With r2SCAN+rVV10, we obtain for a surface Zn atom (bonded to 3 O, and to O of the adsorbate; 1.6 Å below the adsorbate-free surface's top heavy atom) beside intact adsorbed MeOH on bare a-InGaZnO4 (surface coverage 0.86 nm⁻²) (remark: one small patch, and a learned potential made the glass) a shortest bond length Zn-O of 1.89 Å, a longest bond length Zn-O of 2.02 Å and a bond length Zn-O (to the adsorbate) of 2.02 Å.
With transition-state theory on r2SCAN+rVV10, we obtain for the reaction aniline → NHPh* + H* (by N-H scission) on amorphous HfO2 surface with 6.7 F atoms per nm² (lateral cell area 1.19 nm², under 10 Pa of gas) (remark: this method missed its lab check on sticking probabilities; includes a rearrangement of the surface; one patch of a glass that a learned potential made; the slab has a lower form; with estimated vibrations) a Arrhenius activation energy of the reaction from the adsorbed state (250 °C) of 1.14 eV, a log10 of the prefactor of the reaction from the adsorbed state in s⁻¹ (250 °C) of 12.5, a log10 of the rate constant of the reaction from the adsorbed state in s⁻¹ (250 °C) of 1.5 and a log10 of the forward rate per site in s⁻¹, ignoring the reverse reaction (250 °C) of 1.4.
Calculations on the reaction Si-O + H2O → Si-OH + H-O of one molecule with one Si-O bond in densified glassy SiO2 (one representative site, d(Si–O) = 1.62 Å, ∠Si–O–Si = 137°, attacked Si bound to 4 O, leaving O to 2 Si) with r2SCAN+rVV10 (remark: not checked against measurements; the glass is a bond-switching model; other bonds change too) yield an energy of the molecule beside the bond before it reacts (relative to the free gas and the empty glass) of -0.46 eV.
With rev-vdW-DF2, we obtain for O2 on Si-terminated NbSi2(10-12) (remark: this method missed its lab check on binding energies; some starts fell apart, so it may be short-lived) a harmonic free energy of adsorption at 10 Pa (200 °C) of -1.44 eV, a harmonic free energy of adsorption at 10 Pa (300 °C) of -1.19 eV and a harmonic free energy of adsorption at 10 Pa (400 °C) of -0.95 eV.
Calculations on CH2CHCHCH2 adsorbed on the Mo(110) surface with optB88-vdW//rev-vdW-DF2 (remark: the same calculation in rev-vdW-DF2 missed its lab check on binding energies) yield a harmonic free energy of adsorption at 10 Pa (200 °C) of -1.38 eV, a harmonic free energy of adsorption at 10 Pa (300 °C) of -1.09 eV and a harmonic free energy of adsorption at 10 Pa (400 °C) of -0.80 eV.
With hybrid DFT (HSE06), we obtain for a substitutional Au impurity complexed with a substitutional B impurity (Au_{Si}–B_{Si}) in Si (charge 0, spin 1, about C1 symmetry, nucleus: Si with 4 Si at 2.35 to 2.39 Å, 3.6 Å from the atom with the most spin) (remark: the ground state is unsure; the isotropic part lacks core polarization) an isotropic ²⁹Si hyperfine coupling a of -18.6 MHz and an axial ²⁹Si hyperfine coupling b (A∥ = a + 2b) of -3.21 MHz.
With RPBE, we obtain for a 5-atom Nb cluster on Ru(0001) (lowest form found, unreacted with the surface) (remark: the same calculation in r2SCAN+rVV10 missed its lab check) a binding energy per atom against isolated adatoms (positive if bound) of -0.15 eV, an energy to detach one atom as an isolated adatom of -0.20 eV, an energy per atom relative to the bulk metal of 0.14 eV, a binding energy per atom against free atoms (positive if bound) of 6.24 eV and an energy to split into adsorbed clusters of 3 and 2 atoms of -0.37 eV.